Computed values

Hf2Co12P7 (P-6), neutral Co vacancy (site 1 of 4), 42-atom cell, from the pure elements
functional: MACE-MPA-0 (machine-learned potential)
formation enthalpy: 1.16 eV

MoVS3Se (Pmm2), neutral S-on-Se antisite, 24-atom cell, from the pure elements
functional: HSE06+D3(BJ)
remark: doubtful: it includes the strain energy of another functional's geometry
formation enthalpy: -0.49 eV

cubic Ti4P3 (I-43d, cubic), neutral phosphorus on the titanium site (P_Ti), P-rich limit, 28-atom supercell
functional: MACE-MPA-0 (machine-learned potential)
formation enthalpy: 0.53 eV

orthorhombic Co7Ni5 (Pmm2, orthorhombic), neutral vacant nickel site (Va_Ni) (next to 5 Co and 7 Ni), Ni-rich limit, 36-atom supercell
functional: DFT-r2SCAN
remark: doubtful: it includes the strain energy of another functional's geometry
formation enthalpy: 1.59 eV